Simulation summary

## TiNbN2 (space group I41/amd)
WC results
remark: doubtful: it includes the strain energy of another functional's geometry
ΔE relative to P-6m2: -93.52 meV/atom

## InS (indium monosulfide) (space group Fm-3m)
SCAN results
remark: doubtful: it includes the strain energy of another functional's geometry
ΔE relative to P-6m2: 181.2 meV/atom

## beta-gallium(II) sulfide (space group P63/mmc), started as P63/mmc
PBEsol results
remark: doubtful: it includes the strain energy of another functional's geometry
ΔE relative to P-6m2: -0.42 meV/atom

## TiCo (space group R-3m)
LDA results
remark: doubtful: it includes the strain energy of another functional's geometry
ΔE relative to P-6m2: -52.16 meV/atom

## NiCu (space group Pm-3m)
rSCAN results
remark: doubtful: it includes the strain energy of another functional's geometry
ΔE relative to P-6m2: 65.97 meV/atom

## BN (boron nitride) (space group P63/mmc), started as NiAs type
vdW-DF-C09 results
ΔE relative to P-6m2: 1590 meV/atom

## MoNbN2 (space group I41/amd)
PW91 results
remark: doubtful: it includes the strain energy of another functional's geometry
ΔE relative to P-6m2: 86.84 meV/atom

## GaTe (space group P63/mmc)
PET-OMAD-S (machine-learned potential) results
remark: doubtful: it includes the strain energy of another functional's geometry
ΔE relative to P-6m2: 156.6 meV/atom

## RhCo (space group Pm-3m)
PET-OMat-S (machine-learned potential) results
ΔE relative to P-6m2: 126.2 meV/atom

## 3R-gallium selenide
LDA results
remark: doubtful: it includes the strain energy of another functional's geometry
ΔE relative to P-6m2: -0.85 meV/atom

## CoFe (space group Cmmm)
PBEsol results
ΔE relative to P-6m2: -65.96 meV/atom
isotropic Poisson ratio (VRH): 0.307
vL (polycrystal): 6.311 km s⁻¹
vt (polycrystal): 3.329 km s⁻¹
Debye temperature from elastic constants: 500.1 K

## CoCu (space group Pm-3m)
LDA results
remark: doubtful: it includes the strain energy of another functional's geometry
ΔE relative to P-6m2: 108.1 meV/atom

## ordered In0.5Ga0.5N (space group I-42d)
PBE results
ΔE relative to P-6m2: -281.6 meV/atom

## Ag3In (space group Cmmm)
WC results
remark: doubtful: it includes the strain energy of another functional's geometry
ΔE relative to P-6m2: 42.08 meV/atom

## YAgO2 (space group P63/mmc)
MACE-MPA-0 (machine-learned potential) results
ΔE relative to P-6m2: -318.8 meV/atom

## ordered In0.5Ga0.5S (space group I4/mcm), started as I4/mcm
rev-vdW-DF2 results
ΔE relative to P-6m2: 4.47 meV/atom

## β-silicon carbide
r2SCAN results
remark: doubtful: it includes the strain energy of another functional's geometry
ΔE relative to P-6m2: -2095 meV/atom

## TiCu (space group R-3m)
PET-OMat-S (machine-learned potential) results
ΔE relative to P-6m2: 0.58 meV/atom

## gamma-indium monoselenide
WC results
remark: doubtful: it includes the strain energy of another functional's geometry
ΔE relative to P-6m2: -0.55 meV/atom